Task: estimate the r2SCAN+rVV10 result for the band of the antisymmetric C-H stretch of CH3 bonded to In (4 modes per cell) at the reacting site after the step Hf-O-H* + InMe3 → Hf-O-InMe2* + CH4 (earlier: HfCl4 binds at O-H and loses Cl as HCl, then H2O replaces the grafted group's Cl with OH, releasing HCl (three times)) on hydroxylated α-cristobalite SiO2(101) (single silanols, 4.9 OH/nm²) (simulation cell of 1.6 nm²) (remark: the product may have lower forms).
Answer: mean length of the stretching bonds 1.091 Å and Cartesian force constant between the bond's two atoms (along the bond) 30.9 eV/Å²